Simulation summary

Q: What does PBEsol give for Pd5Sn (space group C2/m)?
A: The lowest optical phonon frequency at Γ (imaginary shown as negative) is 104.9 cm⁻¹.